DFT results

r2SCAN meta-GGA predicts that IrGa5 [I4/mcm] has a B_0 of 105 GPa. r2SCAN+rVV10 predicts that OSb₂Y₂ [#12] has a B_0 of 63 GPa. r2SCAN meta-GGA predicts that As₂BaCrNi [#119] has a B_0 of 65 GPa. r2SCAN+rVV10 gives KC₆OF₅·2H₂O [#15] a B_0 of 23 GPa. r2SCAN meta-GGA gives Ho₃In₅ [#63] a B_0 of 65 GPa. r2SCAN meta-GGA gives Ba2Pd6GaSi [C2/m] a B_0 of 85 GPa. r2SCAN meta-GGA gives Ag2Mg3F8 [C2/m] a B_0 of 64 GPa. r2SCAN meta-GGA predicts that AlCaZn₆ [#123] has a B_0 of 65 GPa.